Compound  Space group  System  Functional  Remark  Result
WMoS4  P-6m2  +4.5% biaxial strain in the (0001) plane  PBEsol+DMFT  -  largest persistent d-electron local moment in the paramagnet 0.000 μB; max. instantaneous d moment 1.744 μB
In₄ZnN₄S  R3m  +2% biaxial strain in the (0001) plane  BEEF-vdW  without LO-TO splitting  highest optical phonon frequency at Γ 544 cm^-1
Zn₃CuBa  I4mm  -  r²SCAN  -  V/N 21.0 Å3/atom
MoSi₅C₆  P3m1  -  PBEsol+DMFT  -  largest persistent d-electron local moment in the paramagnet 0.157 μB; max. instantaneous d moment 1.751 μB; quasiparticle mass enhancement 1/Z 1.127
TlSbBr₆  C2/m  -  PET-MAD-S 1.6 (machine-learned potential)  doubtful: it relaxed to a cell whose proportions differ from the given one's by over 8%  V/N 37.0 Å3/atom
InAu₂Ca  I4/mmm  -  HISS  -  calculated E_g 0.00 eV
HgZn₂Ge₃As₆  C2  -  WC  -  heat of formation -0.02 eV per atom
Zn₂Hg₃CdTe₆  P3m1  -  PET-MAD-S 1.6 (machine-learned potential)  -  second-order elastic constant C44 13.36 GPa; Poisson's ratio (Voigt–Reuss–Hill average) 0.337; polycrystalline longitudinal sound velocity 3.016 km s⁻¹; transverse elastic wave velocity in the polycrystal 1.496 km s⁻¹; Debye temperature (elastic) 155.7 K
PtSi₂  Fm-3m  -  r²SCAN  -  ρ 8.710 g/cc; average nearest-neighbor distance ⟨d_NN⟩ 2.496 Å; a 5.765 Å; Pt-site bond length averaged over the 8 nearest neighbours 2.496 Å
RhPt  R-3m  -  r2SCAN+SOC  -  resistivity–mean free path product in the basal plane 4.174 10⁻¹⁶ Ω m²; c-axis resistivity scaling figure of merit (ρ_0λ) 4.253 10⁻¹⁶ Ω m²
Ga₂Co₃Ge  Cmmm  +2.4% shear strain between [100] and [001]  MACE-MPA-0 (machine-learned potential)  without LO-TO splitting  highest optical phonon frequency at Γ 247 cm^-1
CdZnOS  Cc  -  r2SCAN+D3(BJ)  -  electron band mass 0.14 m_0